Computed values

Task: estimate the r2SCAN+rVV10 result for an MFM capacitor at V = 0 (film: Pca21 Hf$_{0.5}$Zr$_{0.5}$O$_2$ (001), both electrodes: TiN (111) with Ti termination) (8 cation planes thick, ordered alloy, rock-salt TiN strained to fit the film, abrupt single-domain model, polarization counted from cubic fluorite, with 1/2 H added for each outermost cation at its top interface, polarized away from the top interface, planes counted from the interface that the polarization points away from) (remark: not checked against measurements; the film became distorted at an interface).
Answer: Fermi-level density of states of cation layer 7 0.060 per eV per cation and Fermi-level density of states of cation layer 8 0.34 per eV per cation